Calculated properties

Calculations on Br replacing As in InAs (charge +2, no free-carrier scattering, 1e20 defects/cm³, 300 K, relaxation-time approximation) with r²SCAN + T-matrix and Boltzmann transport (remark: this method missed its lab check on dopants that give free carriers; the defect's scattering is probably a little low; the host's gap nearly or wholly closes in this functional) yield a phonon frequency (below which 50% of the heat is carried) of 0.85 THz and a phonon mean free path (below which 50% of the heat is carried) of 390 nm.

Calculations on the elementary step Al(CH3)3* → Al(CH3)2* + CH3* on Al3Sc(111) (Al/Sc termination) precovered with 5.2 I per nm² (1.16 nm² surface supercell) with r²SCAN+rVV10//rev-vdW-DF2 (remark: the same calculation in rev-vdW-DF2 missed its lab check on clean surfaces' barriers; the layer rearranges into a higher form than its reference, and a lower one may exist; it binds differently on the clean surface) yield an energy of the transition state less that on the clean surface, both relative to the gas of 0.88 eV.

With r²SCAN+rVV10 on rev-vdW-DF2 geometries, we obtain for an ordered monolayer of the carboxylic acid C5H10O2 (R-COOH → RCOO* + ½ H2, R = butyl) on pristine (100) face of ZrN (1-molecule cell, 3.18 molecules/nm²) (remark: this kind of calculation missed its lab check; such changes were mostly too negative) a change in work function on coating of 0.17 eV.

With HSE06-D3(BJ)//r²SCAN+rVV10, we obtain for the ligand transfer O* + COF2 → O-COF* + F*, which hands F to a top Al atom (originally bonded to 3 O) on bare amorphous Al2O3 surface (surface unit cell of 1.11 nm²) (remark: not checked against measurements; one patch of a glass that a learned potential made) an adsorption energy before reaction (negative if bound) of -1.41 eV and a reaction energy (from the separated reactants to the product) of -2.15 eV.

With DD-PBE0 on HSE06 geometries, we obtain for a Zn–Li defect pair (ZnGa–LiGa) in gallium nitride (GaN) (charge state -1, S = 1, approximately Cs symmetry) a net spin on all the Ga atoms of -0.03 electrons, a net spin on all the Li atoms of 0.06 electrons, a net spin on all the N atoms of 1.94 electrons and a net spin on all the Zn atoms of 0.02 electrons.

Calculations on the V_Ta–P complex in tantalum nitride (TaN) (No. 187) (phosphorus with 2 N in its first coordination shell) with r²SCAN+rVV10 on rescaled r²SCAN geometries (remark: not checked against measurements; the small cell strains the interstitial, raising its energy) yield a binding energy of interstitial P to the vacancy (positive if they attract, without zero-point energy) of 5.85 eV and a binding energy of interstitial P to the vacancy (positive if they attract, with zero-point energy from r2SCAN) of 5.90 eV.

Calculations on an N atom (bonded to 2 C and Hf, and to Ni of the surface) of intact adsorbed HfCp(NMe2)3 on bare NiSi(010), in the setting Pnma, whose b is the shortest axis (coverage 0.44 per nm²) with PBEsol ΔSCF on r²SCAN+rVV10 geometries (remark: not checked against measurements; the thin slab distorts; the surface is metastable, as it has a lower form) yield a core-level N 1s binding-energy shift (relative to N bonded to 2 C and Hf in gaseous HfCp(NMe2)3, a mean over 3 such atoms, after adding the adsorbate-free surface's work function) of 0.68 eV.

Calculations on diffusion of interstitial Pt in zinc oxide (ZnO) (path: the lowest for long-range travel within one plane, charge 0) with PBEsol (remark: not checked against measurements) yield a migration barrier of 1.30 eV.

Calculations on the band of the Ge-Si stretch of SiH3 bonded to Ge (one mode per cell) at the reacting site after the step SiH4(g) → SiH3* + H* (at neighbouring atoms of two dimers in one row (bare Si and bare Ge)) on clean, 2×1-reconstructed (001) face of silicon (2.4 nm² supercell) with r²SCAN+rVV10 (remark: the product may have lower forms) yield a mean length of the stretching bonds of 2.372 Å and a Cartesian force constant between the bond's two atoms (along the bond) of 8.5 eV/Å².

With PBEsol on rescaled r²SCAN geometries, we obtain for a freestanding 0.69-nm-thick (100)-oriented thin film of niobium arsenide (NbAs) (No. 109) (slab of 4 atomic layers, ordered F adlayer (2.4 atoms/nm²) on the top surface) (remark: this method missed its lab check on elements' work functions) a work function (mean of the top and bottom faces) of 4.52 eV.

Calculations on an O atom (bonded to 2 O) of intact adsorbed O3 on aminated m-HfO2(001) with 3.8 bridging NH2/nm² and 3.8 bridging OH/nm² (at a coverage of 0.95/nm²) with PBEsol ΔSCF on r²SCAN+rVV10 geometries (remark: not checked against measurements; the surface is metastable, as it has a lower form; at best metastable, as a reacted form is lower; a bond of the surface opens; less sure, as electrons probably drifted into a level that the hole pulls down) yield a core-level O 1s binding-energy shift (relative to O bonded to 2 O in gaseous O3) of -8.50 eV.

With DD-PBE0 on HSE06 geometries, we obtain for a vacancy–Hf defect pair (VN–HfSi) in beta-silicon nitride (charge state 0, total spin 1/2, N site with CN = 3 (avg. N–Si 1.73 Å), point group ≈ Cs) a net spin on all the Hf atoms of 0.27 electrons, a net spin on all the N atoms of 0.28 electrons and a net spin on all the Si atoms of 0.45 electrons.

With r²SCAN+rVV10 on r²SCAN geometries, we obtain for one Ge interstitial in organosilicate glass (SiCOH) with one CH3 per Si (in the 0 charge state, mean over the most stable site of each cell) (remark: not checked against measurements; the glass is a bond-switching model) a solution energy (against bulk Ge) of 1.89 eV and a solution energy (against a free Ge atom) of -2.16 eV.

With LAK on r²SCAN geometries, we obtain for an O atom (bonded to 2 In and 1 Ga; 2.29 Å from the defect) at interstitial H (charge +1; as a hydroxyl; nearest metals In at 2.4 Å, In at 2.4 Å, In at 2.7 Å, Ga at 2.7 Å and Ga at 2.9 Å) in amorphous oxide of In and Ga in the atomic ratio 2:1 (remark: such values missed their lab check; a learned potential made the glass) a quadrupole coupling C_Q of ¹⁷O of 5.59 MHz.

Calculations on the reaction Se-Se + H2S → Se-SH + H-Se of one molecule with one Se-Se bond in amorphous-phase GeSe2 (one 2.35 Å bond taken as representative, with the attacked Se bonded to 1 Se and 1 Ge and the leaving Se bonded to 1 Se and 1 Ge at an angle of 94° to the bond) with PBE0-D3(BJ) on r²SCAN+rVV10 geometries (remark: a learned potential made the glass) yield a calculated gap of the cell at Γ (before the molecule comes) of 2.59 eV, a calculated gap of the cell at Γ (with the molecule beside it, before it reacts) of 2.58 eV and a calculated gap of the cell at Γ (in the product) of 2.58 eV.

Calculations on the short-circuited W(110)/Pca2_1-Hf0.5Zr0.5O2(001)/W(110) heterostructure (8 cation planes thick, ordered alloy, bcc W strained to fit the film, abrupt single-domain model, polarization counted from cubic fluorite, with Mo in place of the metal of the electrode's first plane at its top interface, at the bottom electrode) with r²SCAN+rVV10 (remark: this method missed its lab check; includes any change in the interface's bonding) yield a change in the electron barrier on polarization switching (pointing away from the electrode minus toward it) of -0.52 eV and an effective screening length of -0.040 Å.